Computed values

Calculations on Rh2Zn (C2/m) with r2SCAN yield a small-sphere absorption in water over the 400–700 nm range of 11 μm²/μm³ and a small-sphere absorption in water over the 700–1350 nm range of 2.9 μm²/μm³.
Calculations on SrAu5Al (I-4m2) with r2SCAN yield a small-sphere absorption in water over the 400–700 nm range of 22 μm²/μm³ and a small-sphere absorption in water over the 700–1350 nm range of 4.4 μm²/μm³.
Calculations on SrAu3Al3 (Pmmn) with r2SCAN yield a small-sphere absorption in water over the 400–700 nm range of 22 μm²/μm³ and a small-sphere absorption in water over the 700–1350 nm range of 3.5 μm²/μm³.
With r2SCAN, we obtain for CuAg4In (P4/mmm) a small-sphere absorption in water over the 400–700 nm range of 19 μm²/μm³ and a small-sphere absorption in water over the 700–1350 nm range of 2.0 μm²/μm³.
Calculations on FrPbSb (C2/m) with r2SCAN+rVV10 yield a small-sphere absorption in water over the 400–700 nm range of 8.0 μm²/μm³ and a small-sphere absorption in water over the 700–1350 nm range of 2.9 μm²/μm³.
With r2SCAN, we obtain for La2MgCu2 (P4/mbm) a small-sphere absorption in water over the 400–700 nm range of 25 μm²/μm³ and a small-sphere absorption in water over the 700–1350 nm range of 5.1 μm²/μm³.
With r2SCAN, we obtain for Zr6C2N (P-31m) a small-sphere absorption in water over the 400–700 nm range of 16 μm²/μm³ and a small-sphere absorption in water over the 700–1350 nm range of 6.9 μm²/μm³.
Calculations on Sr2Pd3GaSi4 (P-4m2) with r2SCAN yield a small-sphere absorption in water over the 400–700 nm range of 25 μm²/μm³ and a small-sphere absorption in water over the 700–1350 nm range of 5.9 μm²/μm³.
Calculations on Nb3AsS3 (P63/m) with r2SCAN yield a small-sphere absorption in water over the 400–700 nm range of 15 μm²/μm³ and a small-sphere absorption in water over the 700–1350 nm range of 6.3 μm²/μm³.
Calculations on YRuGa5 (P4/mmm) with r2SCAN yield a small-sphere absorption in water over the 400–700 nm range of 14 μm²/μm³ and a small-sphere absorption in water over the 700–1350 nm range of 5.6 μm²/μm³.
With r2SCAN, we obtain for Ta2Nb (I4/mmm) a small-sphere absorption in water over the 400–700 nm range of 17 μm²/μm³ and a small-sphere absorption in water over the 700–1350 nm range of 3.9 μm²/μm³.
With r2SCAN+rVV10, we obtain for BaGe2Te4 (I4/m) a small-sphere absorption in water over the 400–700 nm range of 11 μm²/μm³ and a small-sphere absorption in water over the 700–1350 nm range of 6.2 μm²/μm³.
Calculations on TaGe2 (P4/nmm) with r2SCAN yield a small-sphere absorption in water over the 400–700 nm range of 7.1 μm²/μm³ and a small-sphere absorption in water over the 700–1350 nm range of 6.9 μm²/μm³.
With r2SCAN, we obtain for NiRh4CuGa2 (P4/mmm) a small-sphere absorption in water over the 400–700 nm range of 15 μm²/μm³ and a small-sphere absorption in water over the 700–1350 nm range of 4.5 μm²/μm³.
Calculations on Zr2Ni2Cu2GaAl (P-4m2) with r2SCAN yield a small-sphere absorption in water over the 400–700 nm range of 12 μm²/μm³ and a small-sphere absorption in water over the 700–1350 nm range of 5.6 μm²/μm³.
With r2SCAN, we obtain for BiO2 (I4/m) a small-sphere absorption in water over the 400–700 nm range of 6.0 μm²/μm³ and a small-sphere absorption in water over the 700–1350 nm range of 17 μm²/μm³.